Computed values

Cr<sub>3</sub>SnP [P-42<sub>1</sub>m, tetragonal] by MACE-MPA-0 (machine-learned potential) → formation energy from the elements 0.2 eV per atom